Calculated properties

formula  symmetry  theory  result
lithium technetium chloride (LiTcCl6)  C2/m  r2SCAN+rVV10  bulk modulus 21 GPa
CoNiAg4 intermetallic  P4/mmm  BLYP  electronic density of states near the Fermi level (within about 0.2 eV) 0.837 states/eV per atom; near-EF spin polarization -43.31 %; largest atomic spin magnetic moment 1.719 Bohr magnetons